First-principles data

α-cristobalite SiO2(101) with 4.9 single silanols per nm², band of the skeletal bend at C bonded to O and Ru (mixed with the skeletal bend at Ru bonded to seven C and O; skeletal bend at CH bonded to two C and Ru; the highest in wavenumber of 3 such; 2 modes per cell) at the reacting site before the step O-Ru(C5H5)(CO)2* + H2O → O-Ru(OH)(CO)2* + CpH (earlier: RuCpEt(CO)2 binds at O-H and loses Et as C2H6), 1.6 nm² cell by r2SCAN+rVV10 → proportion of the band due to the named motion 35 %